Computed values

Ga4P3As (Amm2), neutral P interstitial, 32-atom cell, from the pure elements by MACE-MPA-0 (machine-learned potential) => E$_f$ 2.89 eV
Mo4Se7Te (P3m1), neutral Te-on-Se antisite (site 1 of 7), 36-atom cell, from the pure elements by vdW-DF-C09 (remark: doubtful: it includes the strain energy of another functional's geometry) => E$_f$ 0.86 eV
Al2 S4 Zn1 (Fd$\bar{3}$m, #227), $\mathrm{V_{Al}}^{0}$ center, 28-atom supercell, elemental reference states by PBE => E$_f$ 6.20 eV
Ni3 Pt1 Si4 (R3, #146), $\mathrm{Pt_{Si}}^{0}$ center (next to 6 Ni, 1 Pt and 6 Si), 32-atom supercell, elemental reference states by PBEsol => E$_f$ -1.78 eV
As1 Bi1 Ga1 In1 (Pmm2, #25), $\mathrm{In_{Bi}}^{0}$ center, 32-atom supercell at +2.4% (100) epitaxial strain ({100} in tetragonal indexing), pure-element chemical potentials by RPBE+D3 (remark: doubtful: it includes the strain energy of another functional's geometry) => E$_f$ 0.09 eV
Cs1 H4 Li1 O5 S1 (Cm, #8), $\mathrm{V_{H}}^{0}$ center (site 2 of 3), 24-atom supercell, elemental reference states by SevenNet-l3i5 (machine-learned potential) => E$_f$ 2.18 eV
C3 Hf4 N1 (R$\bar{3}$m, #166), $\mathrm{V_{N}}^{0}$ center, 32-atom supercell, elemental reference states by revPBE+D3(BJ) => E$_f$ 3.58 eV
ordered Sc$_{0.5}$In$_{0.5}$N (P4/mmm, #123), $\mathrm{V_{N}}^{0}$ center (next to 4 In and 2 Sc), 32-atom supercell, elemental reference states by PBEsol => E$_f$ 1.77 eV